r2SCAN+rVV10 predicts that a surface Ga atom (bonded to 3 As, and to Cl of the adsorbate; 0.3 Å below the adsorbate-free surface's top heavy atom) beside reacted HCl (split into Cl (on Ga) and H (on As)) on bare GaAs(110) (coverage 0.74 per nm²) (remark: other products may be lower) has a shortest Ga–As bond length of 2.46 Å, a length of the longest gallium–arsenic bond of 2.47 Å and a r(Ga_surf–Cl_ads) of 2.22 Å.